Task: estimate the r2SCAN result for monoclinic Sc3Zr8 in #12.
Answer: reflectance (450 nm) 51 %, reflectance (550 nm) 53 %, reflectance (633 nm) 59 % and reflectance (650 nm) 60 %

Q: What does r²SCAN+rVV10 give for TlHSO4 in P21/c?
A: The electrons per atom (filled shells, S 3p) is 1.3, the band centre from the valence band top (filled shells, S 3p) is -6.29 eV, the electrons per atom (filled shells, O 2p) is 4.8 and the band centre from the valence band top (filled shells, O 2p) is -3.10 eV.

Q: What does r2SCAN give for WCo in P63/mmc?
A: The states at the Fermi level is 0.53 per eV per atom.

Task: estimate the r²SCAN with spin–orbit coupling result for V2RhAu in P4/mmm.
Answer: orbital moments (spins along c, V) -0.011 μB and orbital moments (spins along a, V) -0.004 μB